First-principles data

1. zinc-blende gallium monoarsenide (F-43m, #216), W_Ga center, most stable geometry for each charge state: DFT-r2SCAN one third of the trace of the isotropic elastic dipole tensor, Tr(P)/3, in the +1 charge state with the Fermi energy at the valence-band edge (positive if the defect expands the lattice) 2.5 eV
2. diamond-cubic germanium, Os_Ge center, most stable geometry for each charge state: DFT-r2SCAN principal value of the isotropic elastic dipole tensor, P, for q = 0 (positive = expansive) -1.4 eV